First-principles data

crystal; space group; case; functional; remark; result
OsAcRb2O6; Fm-3m, no. 225; point defect Sr_Rb, substitution level 1/8; r²SCAN+SOC; -; density of states within about 0.4 eV of the Fermi energy 0.452 states/eV per atom
Ca4N2ClI; R-3m, no. 166; point defect O_N, substitution level 1/8; DFT-HSE06; doubtful: it includes the strain energy of another functional's geometry; substitution energy E_sub -2.08 eV
MoO3-II; -; point defect Ru_Mo, substitution level 1/8; DFT (LDA); doubtful: it includes the strain energy of another functional's geometry; substitution energy E_sub 5.65 eV
CaCs2I4; I4/mmm, no. 139; -; rev-vdW-DF2; -; reciprocal of the direction-averaged inverse hole effective mass 1.744 mₑ
CuPd2Fe; I4/mmm, no. 139; -; HISS; -; calculated band gap 0.00 eV
Al4NiLa2Ge2; I4/mmm, no. 139; (100)-oriented surface, film thickness 8.5 Å; DFT-PBEsol; -; WF 3.60 eV
AlNi5; Pmmn, no. 59; (001)-oriented surface, film thickness 9.9 Å; DFT-PBEsol; -; WF 4.38 eV
CuGa3Al2O8; Imm2; N substituting for O (next to 2 Al and 2 Ga), 1 in 16; DFT-r2SCAN; -; "net μ_spin per cell 1 μB; max. atomic spin moment m_s 0.405 μB"